Computed values

Q: What does r2SCAN+rVV10 give for the (100) surface of orthorhombic TiNb₃S₆ (Pmma)?
A: The work function φ is 3.17 eV.

Task: estimate the r2SCAN+rVV10 result for monoclinic In₂Se₃ (C2).
Answer: density 5.96 g/cm^3 and atomisation energy per atom 3.35 eV atom⁻¹
In the lab, In2Se3 (P63/mmc) shows a density of 5.67 g/cm³. In the lab, In2Se3 (phase not stated) shows a cohesive energy of 3.05 eV per atom (heats of formation).

Task: estimate the HSE06 result for monoclinic Tl₃InTiGeO₁₀ (P2₁/m).
Answer: V/N 12.8 A^3/atom

Task: estimate the HSE06 result for rhombohedral Si₃Te₂O₁₂ (R3̄).
Answer: net spin moment 0.00 μB/atom

Q: What does r2SCAN+rVV10 give for orthorhombic AlV₂O₅ (Cmcm)?
A: The largest atomic magnetic moment is 1.11 μB, the volume magnetization μ0M is 0.00 T and the FM stabilisation energy against the most favourable competing order is -7.2 meV per magnetic atom.

Task: estimate the PBEsol against the same mixture relaxed again result for orthorhombic V₄₈Ga₁₅BC₁₆ (Pmm2) (compare: mixture).
Answer: E(compound) − E(competing-phase mixture) in PBEsol 2 meV/atom

Q: What does r2SCAN+rVV10 give for triclinic V₁₀S₂₁ (P1̄)?
A: The bulk modulus B0 is 47 GPa.

Task: estimate the r²SCAN result for monoclinic B₇AsO₁₂ (P2₁/c).
Answer: shear modulus 14 GPa and elastic modulus 33 GPa